compound  case  functional  remark  stable charge across the gap of Si [e]
V_O close to the interface in SiO₂/Si(001) model 2  a-SiO₂ side, 0.2 Å from interface 1, site with 2 Si nearest neighbors  HISS  one site in one model; shallow levels aren't counted  0.00